Computed values

formula	symmetry	case	theory	remark	result	experimental value
InIrS3	I4_1/amd, #141	-	r²SCAN+rVV10	-	density 6.47 g/cm³; energy above competing phases 34 meV/atom; cohesive energy 4.48 eV/atom	-
Ba2CuTeO6	Cmc2_1, #36	temperature: 300	Boltzmann equation in the hybrid HSE06	without scattering by spins	mean lattice thermal conductivity in HSE06 at 300 K 1.87 W/(m K); lattice thermal conductivity in its worst direction at 300 K by the Boltzmann equation in HSE06 1.46 W/(m K); ratio of the best direction's lattice thermal conductivity to the worst's at 300 K by the Boltzmann equation in HSE06 1.57	-
SrLaAuTe3	Pnma, #62	-	r²SCAN	-	energy of formation -1.47 eV per atom	-
TaMo2	P4/mmm	-	r²SCAN	-	energy of formation -0.16 eV per atom	-
NaCaTi3NbV2Co6Sb8	Pm, #6	-	r²SCAN	-	volume 19.1 Å³ per atom	-
CsCu4S3	P4/mmm	-	optB86b-vdW	-	density 5.38 g/cm³; energy above competing phases 15 meV/atom; states at Fermi level 0.53 per eV per atom	-
ScNbB4	P6/mmm, #191	-	r²SCAN	-	resistivity at 300 K of a square wire 8 nm wide in r2SCAN 23.8 μΩ cm	-
Li2Sn2S3	C2/m, #12	-	r²SCAN+rVV10	-	net moment 0.00 μB per atom	-
CuPdO2	I4_1/amd, #141	-	r²SCAN+U	-	energy of formation -0.74 eV per atom	-
ZnGaAlGeN4	I-4, #82	temperature: 600, bands: hse06, doping: 21	Boltzmann transport at a constant relaxation time (r²SCAN's bands fitted to HSE06's, with spin-orbit coupling)	-	peak power factor with holes at 600 K for 10 fs along the best axis 76.9 μW/(cm K²); ratio of the best axis's peak power factor with holes at 600 K to the worst axis's at that doping 1.0	-
Cs2TiO3 (cesium metatitanate)	Cmce, #64	-	r²SCAN+U	-	theoretical least direct gap 4.54 eV	-
AsP	Cmc2_1, #36	temperature: 300	Boltzmann equation in the hybrid HSE06+D3	relaxed again to a c axis 7% shorter than its try's	mean lattice thermal conductivity at 300 K by the Boltzmann equation in HSE06 19.01 W/(m K); lattice thermal conductivity in its worst direction at 300 K by the Boltzmann equation in HSE06 4.60 W/(m K); ratio of the best direction's lattice thermal conductivity to the worst's at 300 K by the Boltzmann equation in HSE06 8.14; mean width of the phonons, as a share of their frequency, at 300 K by the Boltzmann equation in HSE06 0.38 %; share of the lattice thermal conductivity that is tunnelling between modes at 300 K by the Boltzmann equation in HSE06 0.12 %	-
Na3IrB	P4/nmm, #129	-	r²SCAN	-	width of the hyperbolic range of photon energy 0.00 eV; chroma C* 23; lightness L* 78; redness a* 2; yellowness b* 23; least plasma energy over polarisations 1.34 eV	-
RhIrSe3	Pca2_1, #29	-	r²SCAN+rVV10	-	volume 18.2 Å³ per atom	-
Sr2Sb2O5	P2_1/m, #11	-	r²SCAN	-	density 5.03 g/cm³; energy above competing phases -49 meV/atom; cohesive energy 4.85 eV/atom	-
ErNbRuOs	F-43m, #216	-	HSE	4f levels left out	theoretical band gap 0.00 eV	-
Cs2MgHgCdTe4	I222	-	HSE	-	theoretical band gap 2.35 eV	-
MgTiMoO6	P3, #143	-	r²SCANh	-	energy of formation -2.69 eV per atom	-
BaMgMn2O6	P-31m, #162	-	HSE	-	theoretical band gap 4.04 eV	-
CuO (cupric oxide)	Pbcm, #57	-	r²SCAN+U	-	largest atomic moment 0.64 μB; magnetisation 0.00 T; lead of parallel spins over the best other order -59 meV per magnetic atom	CuO (C2/c): ordered moment = 0.65 μB (for Cu)
Ge9O3N10	P2_1/m, #11	-	r²SCAN	-	density 4.55 g/cm³; energy above competing phases 31 meV/atom; cohesive energy 4.62 eV/atom	-
Na3Ag2AuS3	Fddd, #70	-	r²SCANh	-	static permittivity 6.9	-
Li2MgNb4O8	P2/m, #10	-	r²SCAN	-	bulk modulus 171 GPa	-
GaGeP	P3m1	-	r²SCAN	-	theoretical band gap 1.09 eV	-
Sr6Mg23Bi	Fm-3m	-	r²SCAN, Reuss's bound at 300 K	-	Reuss bulk modulus at 300 K by r2SCAN 28.3 GPa	-
CsCu3O2	P-3m1, #164	temperature: 300	r²SCAN+U	-	lattice thermal conductivity in its best direction at 300 K by the Boltzmann equation in r2SCAN+U 1.60 W/(m K); mean lattice thermal conductivity with one isotope of each element at 300 K by the Boltzmann equation in r2SCAN+U 1.24 W/(m K); share of the heat-carrying phonons' scattering that is by four-phonon collisions at 300 K by the Boltzmann equation in r2SCAN+U 20.1 %; free path beyond which half of the heat is carried at 300 K by the Boltzmann equation in r2SCAN+U 3.1 nm; lattice thermal conductivity along a at 300 K by the Boltzmann equation in r2SCAN+U 1.60 W/(m K); lattice thermal conductivity along b at 300 K by the Boltzmann equation in r2SCAN+U 1.60 W/(m K)	-
Sc3TiN4	Pm-3m, #221	-	r²SCAN	-	root-mean-square Fermi velocity 7.01 10⁵ m/s; plasma frequency along a 4.40 eV; plasma frequency along b 4.40 eV; plasma frequency along c 4.40 eV	-
TiVMoB6	P6mm	-	r²SCAN	-	logarithmic mean energy of the phonons that couple in r2SCAN 34.8 meV; London penetration depth without defects in r2SCAN 46 nm; coherence length without defects in r2SCAN 166 nm; spread of the superconducting gap over the Fermi surface in r2SCAN 81 %; product of λ and the phonons' mean square energy in r2SCAN 1169 meV²	-
BaSb2	P2_1/m, #11	-	r²SCAN+rVV10	-	net moment 0.00 μB per atom	-
Tl4GeSe4	P-42_1c, #114	-	HSE	-	net moment 0.00 μB per atom	-
kagome CsTi3Bi5	-	-	r²SCAN+rVV10	-	bulk modulus 32 GPa	-
TaSi2N4	R3m, #160	-	r²SCAN	-	density 6.26 g/cm³; energy above competing phases 108 meV/atom	-